First-principles data

Compound  Symmetry  Theory  Vzz at the La nucleus [×10²¹ V/m²]  ηQ(La)  Magnitude of e²qQ/h at the La site [MHz]  Position of the highest-frequency peak in the lanthanum NQR spectrum [MHz]  Vzz at the Ni nucleus [×10²¹ V/m²]  ηQ(Ni)
La2NiRh3  R-3m  r2SCAN meta-GGA  2.09  0.00  10.4  2.23  -2.34  0.00